Computed values

Task: estimate the PBEsol result for Cs2BaCd2Se4 (C2/m).
Answer: Debye temperature from elastic constants 155.9 K

Task: estimate the PBEsol result for MgZn3SSe3 (P3m1).
Answer: Debye temperature from elastic constants 268.9 K

Q: What does GFN1-xTB (tight binding) give for SnGe2 (C222_1) (remark: doubtful: it relaxed to a cell whose proportions differ from the given one's by over 8%)?
A: The Debye temperature from elastic constants is 230.5 K.

Q: What does HSE06 give for VPt3 (P6_3/mmc)?
A: The Debye temperature from elastic constants is 244.3 K.

Task: estimate the HSE06 result for SrPbHgO2Cl2 (Cm).
Answer: Debye temperature from elastic constants 180.1 K

Task: estimate the PBEsol result for CaSb4 (P2_1/c).
Answer: Debye temperature from elastic constants 131.6 K

Q: What does PBEsol give for CaLaAg (I4mm)?
A: The Debye temperature from elastic constants is 188.3 K.

Task: estimate the r²SCAN result for Ta5W2 (C2/m).
Answer: Debye temperature from elastic constants 280.7 K

Task: estimate the PET-OMAD-S (machine-learned potential) result for Sn3Hg3Se2Te4 (C2/m) (C2/m chemical order, 50% hetero-pairs).
Answer: Debye temperature from elastic constants 146.5 K

Q: What does MACE-MPA-0 (machine-learned potential) give for TaMn2B (Cmcm)?
A: The Debye temperature from elastic constants is 512.1 K.

Task: estimate the PBEsol result for Zr2WAu (P4/mmm).
Answer: Debye temperature from elastic constants 250.8 K

Task: estimate the PBEsol result for Cd2PtO4 (Cmmm).
Answer: Debye temperature from elastic constants 319.8 K

Task: estimate the rVV10 result for TiSn4 (Cmmm).
Answer: Debye temperature from elastic constants 243.7 K

Q: What does r²SCAN give for CaNiGe2 (Cmcm)?
A: The Debye temperature from elastic constants is 349.0 K.

Task: estimate the PBEsol result for Ti2HfMoC4 (C2/m) (in the Ti2VMoC4 lattice).
Answer: Debye temperature from elastic constants 812.1 K

Q: What does PBEsol give for CuAl3P2Se2 (P-4m2)?
A: The Debye temperature from elastic constants is 378.3 K.

Q: What does PBEsol give for Li3AsS3Te (R3m)?
A: The Debye temperature from elastic constants is 151.3 K.

Task: estimate the PBEsol result for Ni2AuIn (P4/mmm).
Answer: Debye temperature from elastic constants 319.3 K

Task: estimate the BEEF-vdW result for Cs2BaZn2Te4 (C2/m).
Answer: Debye temperature from elastic constants 133.9 K

Q: What does PBEsol give for WCo2Cu (I4/mmm)?
A: The Debye temperature from elastic constants is 442.9 K.

Q: What does SCAN give for RaMnTeO6 (P312)?
A: The Debye temperature from elastic constants is 343.5 K.

Task: estimate the PBEsol result for CsBe4P3 (P4/mmm).
Answer: Debye temperature from elastic constants 473.6 K

Task: estimate the r²SCAN result for Mg2Zn3S2Se3 (Imm2).
Answer: Debye temperature from elastic constants 295.8 K

Q: What does r²SCAN give for NbMoCr2C2 (Pm)?
A: The Debye temperature from elastic constants is 622.7 K.

Q: What does LDA give for BaZrN2 (R-3m)?
A: The Debye temperature from elastic constants is 505.6 K.

Q: What does PBEsol give for Y2S2Te (P-3m1)?
A: The Debye temperature from elastic constants is 258.3 K.

Q: What does r²SCAN give for Ti3Ga3Al2 (Pmmm)?
A: The Debye temperature from elastic constants is 508.6 K.

Task: estimate the MACE-MPA-0 (machine-learned potential) result for Sn5GeSi4 (Cm).
Answer: Debye temperature from elastic constants 241.3 K

Q: What does PBEsol give for kesterite Ag2ZnSiS4?
A: The Debye temperature from elastic constants is 265.7 K.

Q: What does PBEsol give for Na2MgGeS4 (I-42m)?
A: The Debye temperature from elastic constants is 283.2 K.

Q: What does PBEsol give for TiPtSi (P-62m)?
A: The Debye temperature from elastic constants is 426.1 K.

Q: What does PBEsol give for SrLu2HfO6 (R-3)?
A: The Debye temperature from elastic constants is 384.6 K.